Calculated properties

[PBEsol] bare Ir(111), band of the antisymmetric C-H stretch of CH3 bonded to C (4 modes per cell) at the reacting site after the step ZnEt* → Zn* + Et* (earlier: ZnEt2 dissociates at its bond to Et), 1.0 nm² cell (remark: the product may have lower forms): mean length of the stretching bonds = 1.111 Å
[DD-PBE0 on HSE06 geometries] hexagonal gallium nitride, In-Mn pair (In_Ga–Mn_Ga), charge 0, spin 2, about Cs symmetry, nucleus: Ga with 4 N at 1.94 to 1.95 Å, 3.15 Å from the atom with the most spin, mean of 2 alike: quadrupole coupling eQVzz/h of ⁶⁹Ga = -2.34 MHz, net spin on the atom (in its Voronoi cell) = 0.010 electrons
[harmonic transition-state theory on RPBE//rev-vdW-DF2] step cyclo[CH(SiI2)CHCHCHCH]* → (C5H5)* + SiI2* on Sc/Si-terminated ScSi(010) (axes c < a < b) (remark: a reactant or product has no intact minimum; further bonds break past the saddle): log10 of the forward rate constant in s⁻¹ (200 °C) = 9.0, log10 of the forward rate constant in s⁻¹ (300 °C) = 9.8, log10 of the forward rate constant in s⁻¹ (400 °C) = 10.3
[r2SCAN+rVV10] octafluorocyclobutane adsorbed on bare β-Si3N4(0001), coverage 0.67 per nm², reacted: split into C4F5 (on N and Si) and 3 × F (on Si), 3 C-F bonds opened (remark: not checked against measurements; the surface is metastable, as it has a lower form; other products may be lower): reactive adsorption energy from the gas (negative if exothermic) = -7.65 eV
[PBEsol ΔSCF on r2SCAN+rVV10 geometries] hydroxylated wurtzite ZnO(0001) (5.6 bridging OH/nm²), O atom (bonded to H and C, and to Zn of the surface; donating an H bond to O) of intact adsorbed hexafluoroacetylacetone (enol), areal coverage of 0.92 per square nanometer (remark: its lab check passed, but had no case like this; the slab has an unscreened polarization field; the slab's own field lowers the top's lines by roughly 0.2 eV against the substrate's; a bond of the surface opens): core-level O 1s binding energy (from the vacuum level of the adsorbate-free surface, calibrated to one measured line) = 536.00 eV, core-level O 1s binding-energy shift (relative to the substrate's own line) = 2.47 eV
[HSE06 (partly with r2SCAN force constants) + T-matrix and Boltzmann transport] β-gallium(III) oxide (space group C2/m, #12), Ir on the Ga site (Ir_Ga), octahedral Ga site, neutral charge state, defect concentration 1 × 10²⁰ cm⁻³, lattice parameters b < c < a (remark: the same calculation in r2SCAN missed its lab check): lattice thermal conductivity at 300 K (along a) = 11.3 W/(m K), lattice thermal conductivity at 300 K (along b) = 18.1 W/(m K), lattice thermal conductivity at 300 K (perpendicular to a and b) = 15.1 W/(m K)
[rev-vdW-DF2 on r2SCAN+rVV10 geometries] borosilicate glass with an atomic ratio B:Si = 4:15 (modeled as Si30B8O72), reaction Si-O + NH3 → Si-NH2 + H-O of one molecule with one Si-O bond, attack at the Si of one SiO4 unit, 1.61 Å bond taken as typical, leaving O shared by 2 Si with a bridging angle of 153° (remark: barely checked against measurements; the glass is a bond-switching model; probably about 0.2 eV too low, to judge by coupled cluster on molecules): transition-state energy (relative to the free gas and the empty glass) = 1.54 eV
[HISS] α-quartz SiO2 (space group P3221), B on Si's site next to Ge on Si's site, net spin 1 μB at charge -2 and 0 μB at charge -3, in a metastable form at charge -3 (remark: one charge is never the lowest (negative U); the pair isn't bound at some charges; an unsure charge correction): mass-weighted displacement ΔQ between the charge states (-2/-3) = 4.70 amu^½ Å, largest displacement of an atom between the charge states (-2/-3) = 0.73 Å
[r2SCAN molecular dynamics] (111) surface of aluminum, initially bare, with 7.3 oxygen atoms added per square nanometer, recoil ejection of Al from the surface, one trajectory following a 7.078 eV push of Al directly away from the surface along its normal, 8 Al-Al and 2 Al-O bonds holding it, 0.70 Å beneath the uppermost atom, 0.83 nm² cell at 0 K: kinetic energy of the Al along the normal (at 64.46 fs) = 1.67 eV, kinetic energy of the Al along the normal (at 81.3 fs) = 0.98 eV, kinetic energy of the Al along the normal (at 102.3 fs) = 0.64 eV, kinetic energy of the Al along the normal (at 126.3 fs) = 0.47 eV
[r2SCAN+rVV10//rev-vdW-DF2] MoO2Cl2 adsorbed on Si-terminated Mo3Si(110) precovered with 17.7 Si per nm², 1.35 nm² cell (remark: the same calculation in rev-vdW-DF2 missed its lab check on clean surfaces; the surface itself rearranges; the layer rearranges into a higher form than its reference, and a lower one may exist; an adsorbed state may be short-lived; it may split as it lands; the search may have missed a lower arrangement of the layer): change in adsorption energy from the clean surface (positive if weaker) = 0.29 eV
[r²SCAN] amorphous InGaZnO_x (In/Ga/Zn molar ratio 1/1/2), O atom (bonded to 1 In and 3 Zn; 3.07 Å from the defect) at an O vacancy holding one H (charge -1; as H on metal; the missing O was bonded to 2 In and 2 Zn; nearest metals Zn at 1.9 Å, In at 2.1 Å, Zn at 2.7 Å, In at 3.0 Å and Ga at 3.2 Å) (remark: such values missed their lab check; a learned potential made the glass; metals trap two of the electrons, and in HSE06 such forms are almost never as stable as charge +1): quadrupole coupling C_Q of ¹⁷O = 3.04 MHz, field-gradient asymmetry η = 0.19
[r²SCAN] diamond cubic silicon, Au-Ga pair (Au_Si–Ga_Si), net magnetization 1 μB (q = -1), 0 μB (q = -2) (remark: one charge would lose its carrier to a band; such barriers missed their lab check, and real ones can be far lower): Marcus capture barrier (electron capture at charge -1) = 0.14 eV, Marcus capture barrier (hole capture at charge -2) = 1.66 eV
[DD-PBE0 on HSE06 geometries] magnesium oxide (space group Fm-3m, #225), Sc-vacancy pair (Sc_Mg–V_Mg), charge 0, spin 1/2, about Cs symmetry, nucleus: Sc with 6 O at 2.03 to 2.18 Å, part of the defect, 4.59 Å from the atom with the most spin (remark: HSE06, which gave the structure, may spread the hole too far): net spin on the atom (in its Voronoi cell) = 0.000 electrons
[RPBE//rev-vdW-DF2] SiH3N(CH3)2 on Si-terminated IrSi(011) (cell axes b < a < c) pre-covered with 7.6 Cl/nm², in-plane cell area 1.57 nm² (remark: the same calculation in rev-vdW-DF2 missed its lab check on clean surfaces; it may split as it lands; a pose with a barely broken bond is lower; an adsorbed state may be short-lived; it binds differently on the clean surface): change in adsorption energy from the clean surface (positive if weaker) = 0.52 eV
[HSE06 on r2SCAN geometries] amorphous InGaZnO_x (In/Ga/Zn molar ratio 2/1/3), O atom (bonded to 2 In, 1 Ga and 1 Zn; to 1 In, 1 Ga and 1 Zn without the defect; 3.43 Å from the defect) at an O vacancy (charge +2; the missing O was bonded to 2 Ga and 2 Zn; nearest metals Ga at 2.1 Å, Zn at 2.2 Å, Zn at 2.4 Å, Ga at 2.4 Å and Zn at 3.2 Å) (remark: such values missed their lab check; a learned potential made the glass): quadrupole coupling C_Q of ¹⁷O = 3.48 MHz
[r2SCAN + one-dimensional multiphonon theory with HSE06 coupling] monoclinic zirconium dioxide, As on the Zr site (As_Zr), net magnetization 1 μB (q = 0), 0 μB (q = -1) (remark: one charge is never the lowest (negative U); depends on where the coupling is taken; such values missed their lab check badly, and real capture can be far faster): direct multiphonon capture cross-section at 300 K (electron capture at charge 0) = 6.6e-24 cm²